[HSE06] tetragonal Ni5SiAs in #123, uniaxial [001] strain of +0.5%: calculated band gap = 0.00 eV
[r²SCAN+rVV10] trigonal TiSnTe4 in #156, -0.75% isotropic strain within the (0001) plane: DOS near EF (about ±0.2 eV) = 0.415 states/eV per atom, strain energy Es = 0.824 meV/atom, average of the two in-plane principal stresses (tension taken as positive) = -0.551 GPa
[PBEsol] monoclinic Ni6Au3ZnCu2 in #12: total magnetic moment per atom = 0.17 Bohr magnetons per atom
[MACE-MPA-0 (machine-learned potential)] orthorhombic HgMg2ZnSeTe3 in #38: GH = 14.70 GPa, Hill-averaged Young's modulus = 39.00 GPa, ω_max(Γ) of the simulation cell = 252.9 cm^-1, mixing enthalpy with respect to Amm2 HgZn3SeTe3 and Amm2 HgMg3SeTe3 = 26.40 meV/atom, ν_VRH = 0.326, longitudinal sound velocity vl (polycrystalline) = 3.375 km/s
[PET-OMat-S (machine-learned potential)] L12 FePt3 in #221, -0.8% isotropic strain within the (001) plane (remark: not the ground state; without LO-TO splitting): highest Γ-point phonon frequency = 185 cm^-1
[vdW-DF2] cubic Nb6IrRh in #200: DOS near EF (about ±0.4 eV) = 0.906 states/eV per atom
[r2SCAN] Al3B2P3N2 in R3m: mass density = 2.759 g/cm³, average nearest-neighbour interatomic distance = 1.944 Å, unit cell dimension a = 3.330 Å, unit-cell parameter c = 42.02 Å
[HSE12] hexagonal ZnNi2In in #194: calculated band gap = 0.00 eV
[PBEsol] Rh2CuSi in Fm-3m: heat of formation = -0.58 eV per atom
[PBEsol+DMFT] tetragonal CoIn2 in #123: largest local d moment surviving at long times in the paramagnet = 0.215 μB, highest instantaneous on-site magnetic moment of the d electrons = 1.402 μB, quasi-particle mass in units of the bare band mass = 1.401
[r²SCAN+rVV10+SOC] Cd3ZnTe4 in Amm2, +1.5% uniaxial strain along [100]: strain energy Es = 0.962 meV/atom, uniaxial stress (+ tensile, − compressive) = 0.623 GPa
[TPSS] rhombohedral Al4C3, uniaxial [1-100] strain of -0.5%: calculated band gap = 1.24 eV; vs lab value: unstrained Al4C3 (R-3m): band gap = 2.0 eV (approximate value)
[r²SCAN+SOC] tetragonal Tl2CuSbS4 in #121: heat of formation = -0.21 eV per atom
[HSE06] Ta3NbSb4O4 in P1: calculated band gap = 0.00 eV
[DD-PBE0] rhombohedral MgGaAlO4 in #160: calculated Eg^dir = 5.868 eV
[PET-OMAD-S (machine-learned potential)] Mg2Pb3 in R-3m: lowest optical-branch frequency at the BZ center (negative for an imaginary mode) = 13.19 cm^-1
[LDA] beta-InSe in #194, uniaxial [11-20] strain of +1%: average volume per atom = 28.6 Å3/atom
[PBEsol] PdAg3 in I4/mmm: bulk resistivity at room temperature = 1.8 uOhm cm
[PBEsol] orthorhombic Cd2ZnS2Te in #44: average volume per atom = 25.6 Å3/atom
[r²SCAN-L] monoclinic Cd4MgZnSe5Te in #8: orientationally averaged effective hole mass (harmonic average) = 0.346 mₑ
[r2SCAN] cubic TaAlCo4 in #216, lattice parameters set to TaNiCo4 values (remark: without LO-TO splitting): highest Γ-point phonon frequency = 401 cm^-1
[r2SCAN] trigonal Ra2ZnF6 in #164, lattice parameters set to Ba2ZnF6 values: lowest optical-branch frequency at the BZ center (negative for an imaginary mode) = 94.40 cm^-1, direction-averaged optical dielectric constant = 2.683, static refractive index n(0) averaged over directions = 1.638, double refraction (ne − no) = -0.008
[PBEsol] monoclinic Ag2Cd2I5Cl in #8 (remark: doubtful: the cell and its end members may not have kept one structure): mixing enthalpy with respect to C2/m AgCdCl3 and C2/m AgCdI3 = 0.061 meV/atom
[GFN1-xTB (tight binding)] trigonal Al2PAs in #156 (remark: without LO-TO splitting): highest Γ-point phonon frequency = 388 cm^-1
[r2SCAN] orthorhombic LuMoN3 in #63: calculated band gap = 0.88 eV
[r2SCAN] trigonal InGa5P3Sb3 in #156: average volume per atom = 25.3 Å3/atom
[HSE06] monoclinic Ca6S5Se in #12, under 4 GPa pressure: calculated band gap = 3.17 eV
[PBEsol] triclinic In6N2P2SbAs in #1: lowest optical-branch frequency at the BZ center (negative for an imaginary mode) = 45.71 cm^-1
[HSE06] MgZn4Se3Te2 in R3m: calculated band gap = 1.58 eV
[HSE06] orthorhombic Sc5Al3N8 in #71: calculated band gap = 1.54 eV
[PET-OMat-S+D3(BJ) (machine-learned potential)] orthorhombic CsRbPb2Br6 in #31: heat of formation = -1.56 eV per atom
[rSCAN] tetragonal CaS2 in #140: calculated band gap = 1.44 eV